DFT results

a (100)-oriented Mg4CuZn surface (I422, tetragonal) (film 13.1 angstroms in thickness) was studied in HSE12s, where its work function equals 3.45 eV.
Within DFT-PBEsol, the neutral point defect V_Ag in Au5Ag4Zn4 (P-1, triclinic) (26-site supercell, all Δμ = 0 relative to the elemental phases) is found to have a formation energy of 0.70 eV.
Within rev-vdW-DF2, the neutral point defect Sn_Au in SrAu4Sn (F-43m, cubic) (24-site supercell, all Δμ = 0 relative to the elemental phases) (remark: doubtful: it includes the strain energy of another functional's geometry) is found to have a formation energy of 0.46 eV.
The point defect Li_Hg in Mg3Cd2HgTe6 (P3m1, trigonal) (substituted fraction x = 1/4) was studied in r2SCAN+D4 (remark: doubtful: the moment doesn't fit the electron count, so bands are partly filled on this k-mesh), where its calculated widest gap near the Fermi level equals 1.319 eV and its calculated gap between filled and empty levels equals 0.000 eV.
Within DFT-r2SCAN, the neutral point defect Au_Bi in Mg6AuBi2 (P-62m, hexagonal) (27-site supercell, all Δμ = 0 relative to the elemental phases) is found to have a formation energy of -0.08 eV.
Rh7Pt5 (C2/m, monoclinic) was studied in DFT-HSE06, where its formation energy equals -0.02 eV per atom.
a (100)-oriented K2PdS2 surface (Pbam, orthorhombic) (film 6.8 angstroms in thickness) was studied in DFT-HSE06, where its calculated band gap equals 2.15 eV.
a (11-20)-oriented AlSnS2 surface (R-3m, rhombohedral) (film 6.9 angstroms in thickness) was studied in BLYP, where its density of states within about 0.2 eV of the Fermi level equals 0.216 states/eV per atom.